First-principles data

Task: estimate the DFT (r2SCAN) result for rhombohedral Zr$_2$ZnN (space group R3m, rhombohedral) (with the lattice vectors of MgZr$_2$N).
Answer: mean density of states in a window of roughly ±0.2 eV centred on E$_F$ 0.578 states/eV per atom, Fermi velocity averaged over the Fermi surface 3.596 10⁵ m/s, direction-averaged Drude plasma frequency 3.764 eV, intraband plasma energy for polarisation parallel to the basal plane 4.027 eV, ħω_p,c 3.175 eV and direction-averaged resistivity scaling figure of merit (ρ$_{0λ}$) 14.39 10⁻¹⁶ Ω m²

Q: What does r2SCAN+rVV10 give for monoclinic Sn$_3$CdCaO$_8$ (space group Cm, monoclinic)?
A: The electron effective mass is 0.30 m_0.